{"formula": "diamond cubic Si", "case": "silver-hydrogen pair (Ag_Si–H_i), charge -1, Cs symmetry, atom: the defect's H, with 1 Si and 1 Ag as neighbours", "xc": "r2SCAN", "Si–H–Ag bond angle [deg]": 114}
{"formula": "amorphous In-Ga-Zn oxide (In:Ga:Zn = 1:4:1)", "case": "O atom (bonded to 2 Ga and 1 Zn; 3.28 Å from the defect) (the higher in coupling of 2 such) at interstitial H (charge -1; as a hydroxyl; nearest metals Ga at 2.4 Å, Zn at 2.5 Å, Zn at 2.5 Å, Ga at 2.8 Å and In at 3.0 Å)", "xc": "HSE06 on r2SCAN geometries", "remark": "such values missed their lab check; a learned potential made the glass; it may ionize in a larger cell; metals trap two of the electrons, and in HSE06 such forms are almost never as stable as charge +1", "C_Q(¹⁷O) [MHz]": 4.54}
{"formula": "Al(N(CH3)2)(Me-amd) adsorbed on Al-terminated RuAl(100)", "case": "Me-amd: N,N'-dimethylacetamidinate", "xc": "RPBE//rev-vdW-DF2", "remark": "the same calculation in rev-vdW-DF2 missed its lab check", "E_f (vs. Al(s), CH4(g), NH3(g), H2(g)) [eV]": 6.64}
{"formula": "parkerite-type Rh3Bi2S2", "case": "r2SCAN-relaxed structure, c < b < a", "xc": "LAK + Boltzmann transport with a constant mean free path", "remark": "the same calculation in r2SCAN missed its lab check; a component's sign depends on the scattering that is assumed; so anisotropic that a polycrystal's value can lie far from the mean", "direction-averaged ordinary low-field Hall coefficient RH at 295 K (negative for electrons) [×10⁻¹⁰ m³/C]": -3.22}
{"formula": "gaseous Zr(NMe2)3⁻", "case": "singlet, anion of: tris(dimethylamido)zirconium", "xc": "ωB97X-D3(BJ)", "remark": "more diffuse functions might bind the anion more", "net atomic charge of zirconium in the Hirshfeld scheme [e]": 0.13, "Hirshfeld charge on each NMe2 ligand [e]": -0.37}
{"formula": "the reaction NH3* → NH2* + H* on Mo(110) precovered with 5.3 Cl per nm²", "case": "1.12 nm² cell", "xc": "harmonic transition-state theory on RPBE//rev-vdW-DF2", "remark": "the layer rearranges into a higher form than its reference, and a lower one may exist", "log10 k_fwd (s⁻¹) at 200 °C": 2.7, "log10 k_fwd (s⁻¹) at 300 °C": 4.4, "log10 k_fwd (s⁻¹) at 400 °C": 5.6, "log10(k_rev/s⁻¹) at 300 °C, per site at unit coverages": 0.5}
{"formula": "tetragonal (P42/nmc) HfO2:Gd with Gd at a cation-site fraction of 12.5% and compensating V_O at an O-site fraction of 3.12%", "case": "epitaxial constraint: polar phase (001), biaxial strain +2%, orientation of lowest energy for this phase, 1 SQS, Hf28Gd4O62", "xc": "LDA", "remark": "the same calculation in r2SCAN+rVV10 missed its lab check; the tetragonal cell is distorted, and is tetragonal only on average", "average low-frequency dielectric constant at constant strain": 23.1, "static permittivity normal to the film at fixed strain, with its fourfold axis in the film's plane": 24.7, "smallest principal static relative permittivity, strain-clamped": 18.9, "intermediate principal value of the clamped static dielectric tensor": 23.3, "highest principal component of the static clamped-strain permittivity": 27.1}
{"formula": "cubic GaSb", "case": "antimony-site boron (BSb), 1×10²⁰ cm⁻³ of defects in the -2 charge state, neglecting phonon-carrier scattering", "xc": "HSE06 (partly with r2SCAN force constants) + T-matrix and Boltzmann transport", "remark": "the same calculation in r2SCAN missed its lab check on dopants that give free carriers", "average mass-only phonon-defect scattering rate at 0.5 THz [ns⁻¹]": 0.039, "average mass-only phonon-defect scattering rate at 1 THz [ns⁻¹]": 0.64, "average mass-only phonon-defect scattering rate at 1.5 THz [ns⁻¹]": 5.3, "average mass-only phonon-defect scattering rate at 2 THz [ns⁻¹]": 24, "average mass-only phonon-defect scattering rate at 3 THz [ns⁻¹]": 56}